Calculated properties

reaction Cu(acac)2* → Cu(acac)* + acac* on Al-terminated θ-CuAl2(001) precovered with 1.1 acac per nm², 1.83 nm² cell, acac: acetylacetonate; optB88-vdW//rev-vdW-DF2 (remark: the same calculation in rev-vdW-DF2 missed its lab check on clean surfaces' barriers; the saddle has no imaginary mode on a rigid slab; the clean surface's value is doubtful; it binds differently on the clean surface); difference in gas-referenced transition-state energy between the covered and clean surfaces (covered − clean): -0.65 eV
wurtzite GaN in P63mc, Mn on Ga's site next to S on N's site, charge +1, spin 2, about Cs symmetry, nucleus: Ga with 4 N at 1.94 to 1.96 Å, 3.29 Å from the atom with the most spin, mean of 2 alike; r2SCAN on HSE06 geometries (remark: the isotropic part lacks core polarization; in a test radical the isotropic part was over 25% off the all-electron value); Fermi contact term for ⁶⁹Ga: 21.5 MHz; ⁶⁹Ga anisotropic hyperfine parameter b (A∥ = a + 2b): 1.04 MHz
Ir adatom at a close-packed Ag(100) step; r2SCAN+rVV10 (remark: the adatom is metastable, as it's lower once it enters or rearranges the surface); step-foot site energy referenced to the terrace: -0.503 eV
interstitial Fe inside the layer in free-standing monolayer 1T-PtSe2; rev-vdW-DF2 (remark: not checked against measurements); defect formation energy in the neutral charge state, with the Fe chemical potential set by bcc Fe: 2.02 eV
W/o-Hf0.5Zr0.5O2/W stack in short circuit ((001)-oriented Pca2_1 film, (110)-oriented metal), d = 8 cation planes, ordered, bcc W strained to the film, ideal abrupt interfaces, one domain, P counted from cubic fluorite, top interface with Nb in place of all outermost cations and 1/2 extra O per outermost cation, polarized away from the top interface; RPBE on r2SCAN+rVV10 geometries (remark: not checked against measurements); Δ(E_CBM − E_F) at the top interface relative to the stoichiometric termination: 0.16 eV
aqueous conversion of [CuI2(H2O)3] (square pyramidal, doublet) to [CuI2(H2O)2] (square planar, doublet), any H2O consumed or released counted as liquid water; ωB97M-V/SMD//B3LYP-D4 with no outer waters (remark: not checked against measurements); Gibbs energy change under standard-state conditions at 25 °C: 2.3 kJ/mol
bare GaAs(110), C atom (bonded to F and 2 C; one of 2 alike) of intact adsorbed hexafluorobutadiene, coverage 0.74 per nm²; r2SCAN ΔSCF on r2SCAN+rVV10 geometries (remark: not checked against measurements); initial-state part of the C 1s shift (relative to C bonded to 2 C and F in gaseous C4F6): -0.21 eV
gaseous Co(CO)(NO)(PF3), name: carbonyl(nitrosyl)(trifluorophosphine)cobalt; binary-encounter-Bethe (BEB) theory on G0W0 levels//ωB97X-D3(BJ) (remark: not checked against measurements; spin-contaminated); Maxwellian EII rate coefficient at kT_e = 2 eV: 4.1e-16 m³/s; Maxwellian EII rate coefficient at kT_e = 3 eV: 2.7e-15 m³/s; Maxwellian EII rate coefficient at kT_e = 5 eV: 1.6e-14 m³/s; Maxwellian EII rate coefficient at kT_e = 10 eV: 8.7e-14 m³/s